β-Ga2O3 [C2/m], Mo on Ga's site, charge +2, spin 1/2, on the Ga site with 6 O at a mean 2.00 Å, about Cs symmetry, nucleus: Ga with 4 O at 1.81 to 1.94 Å, 3.38 Å from the atom with the most spin
functional: PBEsol on HSE06 geometries
quadrupole coupling eQVzz/h of ⁶⁹Ga: 31.4 MHz
net spin on the atom (in its Voronoi cell): 0.001 electrons

wurtzite GaN [P63mc], Ca on Ga's site next to Mn on Ga's site, charge -1, spin 2, about Cs symmetry, nucleus: Ga with 4 N at 1.90 to 1.96 Å, 3.29 Å from the atom with the most spin, mean of 2 alike
functional: DD-PBE0 on HSE06 geometries
quadrupole coupling eQVzz/h of ⁶⁹Ga: -11.1 MHz
net spin on the atom (in its Voronoi cell): 0.007 electrons

4H-silicon carbide, gallium-vacancy pair (Ga_Si–V_C), 4H polytype, charge 0, spin 1/2, on the hexagonal site of Si and the quasi-cubic site of C, about Cs symmetry, nucleus: Ga with 3 C at 1.98 to 2.00 Å, part of the defect, 3.11 Å from the atom with the most spin
functional: PBEsol on HSE06 geometries
quadrupole coupling eQVzz/h of ⁶⁹Ga: 73.6 MHz
net spin on the atom (in its Voronoi cell): 0.021 electrons